Simulation summary

Ni5Pd4 (I4/mmm) was studied in r²SCAN, where its energy of formation equals 0.0 eV/atom.
InGeTe(0001) surface (R$\bar{3}$m) was studied in r²SCAN, where its surface energy equals 0.0 J/m2.
Ni$_2$N (P4/mmm) was studied in r2SCAN+rVV10, where its volume equals 9 Å³/atom.
The (100) surface of Ti2Cu3 (P4/nmm) was studied in r2SCAN+rVV10, where its work function equals 4.0 eV.
WFe (Pm$\bar{3}$m) was studied in r²SCAN, where its ratio of the second-greatest to the greatest of the three principal plasma energies equals 1, its share of sunlight that a flat surface absorbs equals 38 %, its transmittance of daylight through a film 10 nm thick equals 25 %, its plasmonic quality −ε1/ε2 at 633 nm equals 0.00, its reflectance at 633 nm equals 52 % and its contrast of the reflectance between polarisations at 633 nm equals 0 points.
Within r2SCAN+rVV10, Al$_2$Sn$_4$O$_{10}$(O$_2$) (P$\bar{1}$) is found to have a theoretical band gap of 2.2 eV.
Within r²SCAN, MgZnS$_2$ (Pna2$_1$) is found to have a shear modulus of 26 GPa and a Young's modulus of 70 GPa.
Within r²SCAN, Sr2Ir2Cu (Immm) is found to have a bulk modulus of 89 GPa.
Gd$_3$Ir$_7$B$_2$ (R$\bar{3}$m) was studied in r²SCAN, where its density equals 16.06 g/cm³, its energy above competing phases equals 31 meV/atom, its cohesive energy equals 6.96 eV/atom and its states at Fermi level equals 0.81 per eV per atom.
Within r2SCAN+rVV10, AgBiP$_2$S$_6$ (P$\bar{1}$) is found to have a shear modulus of 18 GPa and a Young's modulus of 44 GPa.
Within r²SCAN, the (0001) surface of Ca4Bi2O9 (P-3c1) is found to have a surface energy of 0.9 J/m2.
Within r2SCAN+rVV10, Cu$_2$Te$_3$ (C2/m) is found to have a volume of 23 Å³/atom.